Simulation summary

We ran DFT (PBEsol) on Al replacing Zn in a sheet of indium zinc sulfide (ZnIn₂S₄) (1 in 4) and found that its calculated E_LUMO − E_HOMO is 0.000 eV. When monoclinic ordered InP₀.₈As₀.₂ (Cm) is calculated with DFT (PBE), the calculated E_LUMO − E_HOMO is 0.104 eV. We ran DFT-LDA on Al replacing Ge in orthorhombic ordered Ge₀.₂₅Si₀.₇₅ (Amm2) (under +0.75% of biaxial strain in the (11-20) plane, 1 in 8) and found that its calculated E_LUMO − E_HOMO is 0.000 eV. We ran WC on a neutral O vacancy in Rh2O3 (R-3c) (40-atom cell) and found that its calculated E_LUMO − E_HOMO is 0.177 eV. When O replacing N (site 1 of 4) in α-trisilicon tetranitride (1 in 16) is calculated with GFN1-xTB (tight binding), the calculated E_LUMO − E_HOMO is 0.000 eV. When Al replacing C in orthorhombic LiC (Immm) (1 in 16) is calculated with PW91, the calculated E_LUMO − E_HOMO is 0.086 eV. When Sn replacing In in monoclinic GaAlInBP₄ (Pm) (1 in 4) is calculated with PBE+D3(BJ), the calculated E_LUMO − E_HOMO is 0.000 eV. We ran DFT-LDA on vanadium replacing Ti in trigonal ordered Hf₀.₅Ti₀.₅S₂ (P3m1) (1 in 4) and found that its calculated E_LUMO − E_HOMO is 0.000 eV. We ran hybrid DFT (HSE06) on neutral interstitial Sb in trigonal ordered InAs₀.₅Sb₀.₅ (P3m1) (36-atom cell) and found that its calculated E_LUMO − E_HOMO is 0.105 eV and its maximum local spin moment is 0.162 μB. We ran revPBE on Si replacing Ga (site 6 of 6) in monoclinic Ga₆AsSb₅ (Cm) (1 in 18) and found that its calculated E_LUMO − E_HOMO is 0.000 eV. When monoclinic ordered Ba₀.₅Sr₀.₅AlAs (Pm) is calculated with SCAN, the calculated E_LUMO − E_HOMO is 0.000 eV. We ran RPBE on S replacing Sb (site 2 of 2) in tetragonal Ga₄Sb₃Bi (P4̄m2) (1 in 12) and found that its calculated E_LUMO − E_HOMO is 0.000 eV.